formula	symmetry	method	remark	mixing enthalpy with respect to Pmmm Y3InN4 and Pmmm Al3InN4 [meV/atom]
Y2AlInN4	Pmm2	GGA-PBE	doubtful: it includes the strain energy of another functional's geometry	99.39